Simulation summary

1. RbZnP (P6̄m2, No. 187): MACE-MPA-0 (machine-learned potential) elastic constant C44 14.55 GPa, Poisson's ratio (Hill average) 0.248, longitudinal speed of sound in a polycrystal 4.205 km/s, transverse speed of sound in a polycrystal 2.434 km/s, elastic Debye temperature 267.2 K
2. NbPd5Ag2 (I4/mmm), In substituting for Pd (next to 4 Ag, 2 Nb and 6 Pd), 1 in 20: DFT-HSE06 density of states within about 0.4 eV of the Fermi level 0.352 states/eV per atom
3. Ti₂Rh₄Ni₂B (I4/mmm, No. 139): r2SCAN+rVV10 density of states within about 0.2 eV of the Fermi level 0.632 states/eV per atom
4. half-Heusler TiPtGe (F4̄3m, No. 216), substitutional Pd on the Ge site, on 1 of 8 sublattice sites: DFT-HSE06 calculated widest gap near the Fermi level 0.648 eV, calculated gap between filled and empty levels 0.000 eV
5. Fe₃PdPt₃Ni₂ (Cm, No. 8): EAM (force field) shear modulus (Hill average) 44.52 GPa, Young's modulus (Hill average) 123.9 GPa, highest zone-centre vibration of the computed cell 253.8 cm⁻¹, energy of mixing from Fe3Pt4Ni2 and Fe3Pd4Ni2 in the C2/m structure 15.32 meV/atom, Poisson's ratio (Hill average) 0.392, longitudinal speed of sound in a polycrystal 4.178 km/s
6. MgPb₆S₇ (P1̄, No. 2), substitutional Te on the S site (site 4 of 4), on 1 of 14 sublattice sites: DFT-r2SCAN lattice constant a 5.935 Å, lattice constant b 7.270 Å, lattice constant c 9.396 Å, mean distance from the doped site to its 6 nearest neighbours 3.095 Å, change in volume per atom 2.319 %
7. Cd2Hg2STe3 (R3m), (11-20) surface, 11.2 Å film: DFT-HSE06 (remark: doubtful: it includes the strain energy of another functional's geometry) surface energy 0.1 J/m2
8. Au₈Cu (I4/mmm, No. 139): DFT-r2SCAN formation energy 0.0 eV/atom
9. CaAgAl₆ (P4/mmm, No. 123), neutral Ag-on-Ca antisite defect, relative to the pure elements, supercell of 32 atoms: DFT-HSE06 (remark: doubtful: it includes the strain energy of another functional's geometry) formation energy 2.6 eV
10. AuAg (P3̄m1, No. 164), neutral Ar in an interstitial position, Au-rich case, periodic cell with 36 atoms: DFT-r2SCAN formation energy 7.1 eV
11. LAO (Imma, No. 74), substitutional In on the Al site, on 1 of 12 sublattice sites: DFT-PBEsol substitution energy 5.4 eV
12. ordered Hf₂Se₀.₅S₀.₅ (P6̄m2, No. 187), substitutional P on the S site, on 1 of 4 sublattice sites: MS-PBEl density of states within about 0.4 eV of the Fermi level 0.344 states/eV per atom
13. Sr2AlBiO6 (P21/c), neutral O vacancy (site 3 of 3), 40-atom cell: GW (G0W0 from r2SCAN) calculated widest gap near the Fermi level 2.777 eV, calculated gap between filled and empty levels 2.777 eV
14. RuZn₄ (I4/m, No. 87), (110) slab, 17.7 Å thin film: HISS (remark: doubtful: it includes the strain energy of another functional's geometry) surface energy 1.0 J/m2
15. HfZrVS₆, substitutional Cr on the vanadium site in a sheet, on 1 of 4 sublattice sites: DFT-r2SCAN work function 6.5 eV
16. ScZnIn (P6₃mc, No. 186): MACE-MPA-0 (machine-learned potential) lowest optical phonon at the zone centre (negative if imaginary) 80.07 cm⁻¹